Computed values

Compound & Space group & Case & Method & Result \\
\hline
alpha-LaS2 & P21/c & (001) surface, ending in LaS over S & r2SCAN & outer atoms move out from slab middle (S) -0.10 Å; outer atoms move out from slab middle (La) -0.33 Å \\
tetragonal HgCuAgGeS$_4$ & I-4 & strontium incorporated on the silver sublattice (Sr$_{\mathrm{Ag}}$) & r2SCAN with HSE06 band edges & transition level above valence band (+1/0) 1.03 eV; transition level below conduction band (+1/0) 0.01 eV \\